First-principles data

When the gas-phase dissociative electron attachment e⁻ + GaMe(NMe2) → Ga(NMe2) + CH3⁻ is calculated with r²SCAN-D4//ωB97X-D3(BJ) (remark: not checked against measurements), the thermochemical threshold energy at 0 K is 1.23 eV.
When electron-induced dipolar dissociation (DD) of an isolated CoO molecule into Co⁺ and O⁻ is calculated with B2GP-PLYP-D3(BJ)//ωB97X-D3(BJ) (remark: not checked against measurements; spin-contaminated), the thermochemical threshold energy at 0 K is 9.40 eV.
We ran r²SCAN-D4//ωB97X-D3(BJ) on the gas-phase ion-pair formation e⁻ + InMe(NMe3) → In(NMe3)⁺ + CH3⁻ + e⁻ (remark: not checked against measurements) and found that its thermochemical threshold energy at 0 K is 7.07 eV.
We ran r²SCAN-D4//ωB97X-D3(BJ) on the gas-phase dissociative electron attachment e⁻ + PO(OH) → PO⁻ + OH (remark: not checked against measurements) and found that its thermochemical threshold energy at 0 K is 3.34 eV.
When the gas-phase dissociative ionization e⁻ + GaCl2(dmp) → GaCl(dmp)⁺ + Cl + 2 e⁻ (dmp: 3-dimethylaminopropyl) is calculated with r²SCAN-D4//ωB97X-D3(BJ) (remark: not checked against measurements), the thermochemical threshold energy at 0 K is 10.24 eV.
We ran r²SCAN-D4//ωB97X-D3(BJ) on the gas-phase dissociative ionization e⁻ + MnOCl → MnO + Cl⁺ + 2 e⁻ (remark: not checked against measurements) and found that its thermochemical threshold energy at 0 K is 16.55 eV.
We ran CCSD(T)//ωB97X-D3(BJ) on the gas-phase dissociative electron attachment e⁻ + SiH2(OMe) → SiH(OMe) + H⁻ (remark: not checked against measurements) and found that its thermochemical threshold energy at 0 K is 1.56 eV.
When Cl-atom loss on electron ionization of gaseous IrClBr₃ (products: IrBr₃⁺ + Cl + 2 e⁻) is calculated with r²SCAN-D4//ωB97X-D3(BJ) (remark: not checked against measurements; a ground state's spin is unsure), the thermochemical threshold energy at 0 K is 11.27 eV.
We ran PBE0-D3(BJ)//ωB97X-D3(BJ) on the gas-phase ion-pair formation e⁻ + GaMe(SH) → GaMe⁺ + SH⁻ + e⁻ (remark: not checked against measurements) and found that its thermochemical threshold energy at 0 K is 7.67 eV.
We ran PBE0-D3(BJ)//ωB97X-D3(BJ) on the gas-phase DEA reaction CHFI₂ + e⁻ → CHI₂⁻ + F (remark: not checked against measurements) and found that its thermochemical threshold energy at 0 K is 2.54 eV.
When the gas-phase dissociative ionization e⁻ + EtC≡CEt → CH3CHCCCH2CH3⁺ + H + 2 e⁻ (parent molecule: 3-hexyne) is calculated with PBE0-D3(BJ)//ωB97X-D3(BJ), the thermochemical threshold energy at 0 K is 10.63 eV.
We ran ωB97M-V//ωB97X-D3(BJ) on the dissociative (e,2e) reaction of gas-phase C₂H₅Br leading to atomic H and rearranged CH₂BrCH₂⁺ (parent molecule: bromoethane) and found that its thermochemical threshold energy at 0 K is 11.79 eV.
We ran r²SCAN-D4//ωB97X-D3(BJ) on the gas-phase dissociative electron attachment e⁻ + TaF5(AsH3) → TaF4(AsH3) + F⁻ (remark: not checked against measurements) and found that its thermochemical threshold energy at 0 K is 2.98 eV.
We ran ωB97M-V//ωB97X-D3(BJ) on the gas-phase dipolar dissociation e⁻ + CHF₂CHF₂ → CHF₂⁺ + CHF₂⁻ + e⁻ (parent molecule: 1,1,2,2-tetrafluoroethane) (remark: not checked against measurements) and found that its thermochemical threshold energy at 0 K is 11.87 eV.
We ran PBE0-D3(BJ)//ωB97X-D3(BJ) on the gas-phase ion-pair formation e⁻ + GaMe(OEt) → GaMe⁺ + OEt⁻ + e⁻ (remark: not checked against measurements) and found that its thermochemical threshold energy at 0 K is 8.46 eV.
When the gas-phase dissociative electron attachment e⁻ + SnCl3(NiPr2) → SnCl2(NiPr2) + Cl⁻ is calculated with PBE0-D3(BJ)//ωB97X-D3(BJ) (remark: not checked against measurements), the thermochemical threshold energy at 0 K is -0.30 eV.